First-principles data

Fe6Rh2N [I4/mmm, tetragonal], double counting: fixed, kelvin: 600 | PBEsol+DMFT at 600 K with a fixed double counting, paramagnetic | DMFT-calculated electronic gap of the paramagnet 0.0 eV | largest long-lived local moment of the paramagnet along a single axis from dynamical mean-field theory 2.6 Bohr magnetons | max. local √⟨m_z²⟩ (DMFT) 2.84 Bohr magnetons